DFT results

MgTi₂Pt₉ (space group No. 123) by EAM (force field) => elastic modulus C44 60.16 GPa, ν_VRH 0.398, isotropic aggregate V_P 4.036 km s⁻¹, polycrystalline transverse sound velocity 1.661 km s⁻¹, Debye temperature from elastic constants 224.3 K
La₂PbHfO₆ (space group No. 146) by SevenNet-0 (machine-learned potential) => elastic modulus C44 34.06 GPa, ν_VRH 0.339, isotropic aggregate V_P 4.200 km s⁻¹, polycrystalline transverse sound velocity 2.072 km s⁻¹, Debye temperature from elastic constants 270.6 K
AgScSiSe₄ (space group No. 82) by PET-OMAD-S (machine-learned potential) => elastic modulus C44 9.76 GPa, ν_VRH 0.363, isotropic aggregate V_P 3.198 km s⁻¹, polycrystalline transverse sound velocity 1.482 km s⁻¹, Debye temperature from elastic constants 170.5 K
Li₂PtAl (space group No. 216) by AM05 => elastic modulus C44 66.14 GPa, ν_VRH 0.304, isotropic aggregate V_P 4.464 km s⁻¹, polycrystalline transverse sound velocity 2.369 km s⁻¹, Debye temperature from elastic constants 331.4 K
Nb₄Ag₃ (space group No. 191), constrained to the Nb₄Cu₃ lattice by PET-MAD-S 1.6 (machine-learned potential) => elastic modulus C44 52.69 GPa, ν_VRH 0.351, isotropic aggregate V_P 5.225 km s⁻¹, polycrystalline transverse sound velocity 2.501 km s⁻¹, Debye temperature from elastic constants 337.3 K
Co4AgNi (space group P-6m2) by MACE-MPA-0 (machine-learned potential) => elastic modulus C44 49.41 GPa, ν_VRH 0.310, isotropic aggregate V_P 5.247 km s⁻¹, polycrystalline transverse sound velocity 2.753 km s⁻¹, Debye temperature from elastic constants 398.3 K
MgPo (space group F-43m) by HSE06 => elastic modulus C44 15.64 GPa, ν_VRH 0.341, isotropic aggregate V_P 2.989 km s⁻¹, polycrystalline transverse sound velocity 1.467 km s⁻¹, Debye temperature from elastic constants 147.4 K
MnNiSi₄ (space group No. 123) by MACE-MPA-0 (machine-learned potential) => elastic modulus C44 86.55 GPa, ν_VRH 0.291, isotropic aggregate V_P 7.429 km s⁻¹, polycrystalline transverse sound velocity 4.033 km s⁻¹, Debye temperature from elastic constants 569.5 K
Ag3Co3Al (space group R3m) by EAM (force field) => elastic modulus C44 42.60 GPa, ν_VRH 0.342, isotropic aggregate V_P 4.849 km s⁻¹, polycrystalline transverse sound velocity 2.379 km s⁻¹, Debye temperature from elastic constants 325.8 K
MnTiBr6 (space group R-3) by PBEsol => elastic modulus C44 23.08 GPa, largest atomic spin magnetic moment 4.243 Bohr magnetons, ν_VRH 0.202, isotropic aggregate V_P 3.368 km s⁻¹, polycrystalline transverse sound velocity 2.058 km s⁻¹, Debye temperature from elastic constants 229.2 K
ZrNi2As2 (space group I4/mmm) by PET-OMat-S (machine-learned potential) => elastic modulus C44 6.59 GPa, ν_VRH 0.432
Cr₅W₄ (space group No. 164) by PET-OMat-S (machine-learned potential) => elastic modulus C44 130.6 GPa, ν_VRH 0.300, isotropic aggregate V_P 5.580 km s⁻¹, polycrystalline transverse sound velocity 2.982 km s⁻¹, Debye temperature from elastic constants 414.7 K